## a-Al2O3 with an OH site density of 7.2 sites/nm², MoCl5 adsorbed on a full inhibitor layer of 1,2,4-triazole (bound by triazole + OH* → C2H2N3* + H2O; 2.7 per nm²), 10 Pa gas pressure, 1.11 nm² cell
transition-state theory on HSE06-D3(BJ)//r2SCAN+rVV10 results
remark: not checked against measurements; one patch of a glass that a learned potential made; the slab has a lower form; with estimated vibrations
log10 of the fractional coverage of physisorbed or chemisorbed intact molecules in equilibrium with the gas at 400 °C, not counting reactions: -0.7